DFT results

When hexagonal Cd$_2$Cu$_3$Ga in P6$_3$/mmc, No. 194 is calculated with optB86b-vdW (remark: doubtful: it includes the strain energy of another functional's geometry), the ΔH$_f$ is -0.07 eV atom⁻¹.

We ran DFT-PBEsol on monoclinic AlTaO$_4$ in P2$_1$, No. 4 and found that its ΔH$_f$ is -2.95 eV atom⁻¹.

When tetragonal Hf$_2$PdGe$_2$ in P4/mbm, No. 127 is calculated with r2SCAN+SOC, the ΔH$_f$ is -0.70 eV atom⁻¹.

When trigonal NbVInC in P-3m1, No. 164 is calculated with DFT (LDA) (remark: doubtful: it includes the strain energy of another functional's geometry), the ΔH$_f$ is -0.45 eV atom⁻¹.

When a two-dimensional (2D) nanosheet of monoclinic ScBr$_2$I in C2/m, No. 12 (1L) is calculated with r2SCAN+D3(BJ), the ΔH$_f$ is -1.97 eV atom⁻¹.

When rhombohedral Au$_2$AgZn$_4$ in R-3m, No. 166 is calculated with DFT-r2SCAN, the ΔH$_f$ is -0.17 eV atom⁻¹.

When cubic ScAgZn$_2$ in Fm-3m, No. 225 is calculated with vdW-DF-cx (remark: doubtful: it includes the strain energy of another functional's geometry), the ΔH$_f$ is -0.31 eV atom⁻¹.

We ran DFT-PBEsol on monoclinic Y$_2$Cr$_2$CSi$_2$ in C2/m, No. 12 and found that its ΔH$_f$ is -0.62 eV atom⁻¹.

When hexagonal BaNi$_3$Zn$_2$ in P6/mmm, No. 191 is calculated with DFT-HSE06, the ΔH$_f$ is -0.11 eV atom⁻¹.

When orthorhombic ordered Co$_2$Si$_{0.5}$Ge$_{0.5}$ in Pmn2$_1$, No. 31 is calculated with DFT-HSE06 (remark: doubtful: it includes the strain energy of another functional's geometry), the ΔH$_f$ is -0.10 eV atom⁻¹.

We ran SOGGA on monoclinic HfNb$_2$Te$_6$ in C2/m, No. 12 (remark: doubtful: it includes the strain energy of another functional's geometry) and found that its ΔH$_f$ is -0.54 eV atom⁻¹.

When monoclinic Fe$_2$RuNi$_2$Cu in C2, No. 5 is calculated with DFT-HSE06 (remark: doubtful: it includes the strain energy of another functional's geometry), the ΔH$_f$ is 0.14 eV atom⁻¹.

When orthorhombic Pd$_3$CuZn in Cmcm, No. 63 is calculated with TM (remark: doubtful: it includes the strain energy of another functional's geometry), the ΔH$_f$ is -0.32 eV atom⁻¹.

We ran DFT-r2SCAN on monoclinic ordered Al$_{0.5}$Ga$_{1.5}$GeO$_5$ in Cm, No. 8 and found that its ΔH$_f$ is -2.16 eV atom⁻¹.

When monoclinic KAlSe$_2$ in C2/c, No. 15 is calculated with DFT (LDA) (remark: doubtful: it includes the strain energy of another functional's geometry), the ΔH$_f$ is -1.10 eV atom⁻¹.

We ran DFT-r2SCAN on monoclinic AgAs$_2$ in P2$_1$/c, No. 14 (remark: doubtful: it includes the strain energy of another functional's geometry) and found that its ΔH$_f$ is 0.03 eV atom⁻¹.